Computed values

compound, symmetry, system, method, result
NbAu2, I4/mmm, -, r2SCAN, basal-plane ρλ 13.16 10⁻¹⁶ Ω m²; ρλ product along [001] 13.35 10⁻¹⁶ Ω m²
Co2AlGe, P4/mmm, in the unit cell of Co2AlSi, PBEsol, D(E) averaged from about 0.2 eV below to about 0.2 eV above E_F 0.411 states/eV per atom; ⟨v_F⟩ 4.251 10⁵ m/s; spin polarization P close to the Fermi level 14.51 %; maximum local spin moment 0.589 Bohr magnetons